Within r²SCAN+rVV10, monoclinic AgYBaS3 (space group C2/m, no. 12) is found to have an elastic constant (C44) of 41.1 GPa, an elastic constant (C55) of 24.0 GPa, an elastic constant (C66) of 28.7 GPa, an elastic constant (C15) of 3.1 GPa, an elastic constant (C25) of -1.9 GPa and an elastic constant (C35) of -3.0 GPa.

BaAm2S4 (space group Pnma) was studied in r²SCAN+rVV10, where its nearest neighbours (Am–S) equals 2.74 Å and its nearest neighbours (Ba–S) equals 3.19 Å.

Within r2SCAN meta-GGA, orthorhombic Ga5Co6Fe (space group Cmmm, no. 65) is found to have a resistivity times mean free path along worst axis of 105 ×10⁻¹⁶ Ω m².

rhombohedral BaNbB2O6 (space group R-3, no. 148) was studied in r2SCAN meta-GGA, where its electron effective mass equals 2.40 electron masses.

Within HSE06 hybrid DFT, triclinic AgTi4P6O24 (space group P-1, no. 2) is found to have a calculated least direct gap of 1.31 eV.

cubic Zn6CuNiBa2 (space group Fm-3m, no. 225) was studied in r2SCAN meta-GGA, where its electrons per atom (filled shells, Zn 3d) equals 10 and its band centre from the Fermi level (filled shells, Zn 3d) equals -7.41 eV.

Within r²SCAN+rVV10, C22H16N2O2 (space group P-1) is found to have an electron density of states mass of 2.6 m_e, an effective density of conduction states at 300 K of 1e+20 per cm³, a distance to the next conduction band of 1.15 eV, a hole mass of 12 m_e, a hole density of states mass of 8.3 m_e and an effective density of valence states at 300 K of 6e+20 per cm³.

orthorhombic ZrCu2Cs2S4 (space group C222, no. 21) was studied in r²SCAN+rVV10, where its field gradient Vzz (Cs) equals -5.32 ×10²¹ V/m², its field gradient's asymmetry (Cs) equals 0.02, its quadrupole coupling size (Cs) equals 0.441 MHz, its highest NQR line (Cs) equals 0.095 MHz, its field gradient Vzz (Zr) equals 6.35 ×10²¹ V/m² and its field gradient's asymmetry (Zr) equals 0.04.

tetragonal Pd4Sr2Ge3Sb (space group P-4m2, no. 115) was studied in r2SCAN meta-GGA, where its volume equals 20.7 Å³ per atom.

Within r2SCAN meta-GGA, LaNi3PdGa (space group P2/m) is found to have a resistivity times mean free path along worst axis of 29.8 ×10⁻¹⁶ Ω m².

Within HSE06 hybrid DFT, monoclinic KB5O9H2 (space group P21/c, no. 14) is found to have a calculated band gap of 7.68 eV.

Within r2SCAN meta-GGA, monoclinic Au2Pd2Ca3 (space group C2/m, no. 12) is found to have an electrons per atom (filled shells, Pd 4d) of 9.7, a band centre from the Fermi level (filled shells, Pd 4d) of -2.97 eV, an electrons per atom (filled shells, Au 5d) of 9.8 and a band centre from the Fermi level (filled shells, Au 5d) of -4.61 eV.

Within HSE06 hybrid DFT, cubic MnZnRb2F6 (space group Fm-3m, no. 225) is found to have a calculated band gap of 4.89 eV.

Within r²SCAN+rVV10, monoclinic C17H11ClO2 (space group P21, no. 4) is found to have a bulk modulus of 12 GPa.

rhombohedral Pd3Mg2Si (space group R-3m, no. 166) was studied in r2SCAN meta-GGA, where its resistivity times mean free path along worst axis equals 43.7 ×10⁻¹⁶ Ω m².

Within r2SCAN meta-GGA, cubic MgTb (space group Pm-3m, no. 221) is found to have a nearest neighbours (Tb–Mg) of 3.29 Å.